DFT results

formula & symmetry & case & functional & remark & result \\
\hline
TiZrS$_2$Se$_2$ & - & two-dimensional crystal & PBEsol & doubtful & density of states N(E) averaged over approximately E$_F$ ± 0.2 eV 0.124 states/eV per atom \\
WTiS3Se & P3m1 & - & GFN1-xTB (tight binding) & doubtful: it relaxed to a cell whose proportions differ from the given one's by over 8% & density of states N(E) averaged over approximately E$_F$ ± 0.2 eV 0.516 states/eV per atom \\
Zr2PtNi & Amm2 & -1.5% biaxial strain in the (001) plane & PBE & - & density of states N(E) averaged over approximately E$_F$ ± 0.2 eV 0.572 states/eV per atom; mean Fermi velocity ⟨v$_F$⟩ 3.531 10⁵ m/s \\
Li$_2$GdIn & Fm$\bar{3}$m & - & PBE & doubtful: the average over energy may be far from the value at the Fermi level itself, and can even change the other way & density of states N(E) averaged over approximately E$_F$ ± 0.2 eV 0.325 states/eV per atom; mean Fermi velocity ⟨v$_F$⟩ 2.623 10⁵ m/s; spin polarisation near the Fermi level -30.66 % \\
TaInS$_2$ & P$\bar{6}$m2 & +1.5% uniaxial strain along [1-100], other dimensions held & PBE & - & density of states N(E) averaged over approximately E$_F$ ± 0.2 eV 0.319 states/eV per atom; mean Fermi velocity ⟨v$_F$⟩ 5.103 10⁵ m/s; ΔE vs. the undeformed cell 2.189 meV atom⁻¹; uniaxial stress σ (positive in tension) 2.063 GPa \\
MgZrBi2 & R-3m & - & LDA & - & density of states N(E) averaged over approximately E$_F$ ± 0.2 eV 0.454 states/eV per atom; mean Fermi velocity ⟨v$_F$⟩ 4.896 10⁵ m/s \\
MnTaN2 & P-6m2 & - & PBE & not the ground state & density of states N(E) averaged over approximately E$_F$ ± 0.2 eV 0.540 states/eV per atom; mean Fermi velocity ⟨v$_F$⟩ 2.094 10⁵ m/s; spin polarisation near the Fermi level 25.08 %; maximum spin magnetic moment on a single atom 2.454 μB \\
YLaCo$_2$Si$_2$ & P4mm & - & r²SCAN & - & density of states N(E) averaged over approximately E$_F$ ± 0.2 eV 0.710 states/eV per atom \\
AgIn & P3m1 & +0.8% uniaxial strain along [0001] & SCAN & doubtful & density of states N(E) averaged over approximately E$_F$ ± 0.2 eV 0.302 states/eV per atom \\
PtCu2Al6 & I4/mmm & at 3 GPa & PW91 & - & density of states N(E) averaged over approximately E$_F$ ± 0.2 eV 0.300 states/eV per atom \\
Ti4TeS3 & P-6m2 & - & r²SCAN & - & density of states N(E) averaged over approximately E$_F$ ± 0.2 eV 0.620 states/eV per atom \\
CuNi$_2$O$_3$ & I4/mmm & - & PBEsol & - & density of states N(E) averaged over approximately E$_F$ ± 0.2 eV 0.625 states/eV per atom; spin polarisation near the Fermi level 19.16 %; maximum spin magnetic moment on a single atom 1.302 μB \\
CuIn$_2$ & I4/mmm & - & PBE+D3(BJ) & - & density of states N(E) averaged over approximately E$_F$ ± 0.2 eV 0.354 states/eV per atom; mean Fermi velocity ⟨v$_F$⟩ 12.40 10⁵ m/s \\
Zr$_4$Si$_3$Ge & P2/m & - & PBEsol & - & density of states N(E) averaged over approximately E$_F$ ± 0.2 eV 0.404 states/eV per atom \\
L21 FeCo$_2$Ge & - & - & r²SCAN & doubtful & density of states N(E) averaged over approximately E$_F$ ± 0.2 eV 0.155 states/eV per atom; spin polarisation near the Fermi level 98.56 % \\
TiTaC$_2$ & R$\bar{3}$m & on the lattice of TiVC2 & PBE & - & density of states N(E) averaged over approximately E$_F$ ± 0.2 eV 0.264 states/eV per atom; mean Fermi velocity ⟨v$_F$⟩ 7.428 10⁵ m/s \\